Calculated properties

Task: estimate the GGA-PBE result for open-framework silicon (Si24) (Cmcm).
Answer: lowest zone-center optical phonon frequency (negative if imaginary) 57.54 1/cm

Task: estimate the GGA-PBE result for PbCaFeTaO6 (F-43m) (at 12 GPa) (remark: doubtful).
Answer: magnetic moment 0.1 μ_B/atom